Simulation summary

Crystal; Space group; Theory; Density of states at the Fermi level [states/eV per atom]
Si₄Ge₃C; P-43m, cubic; DFT-LDA; 0.063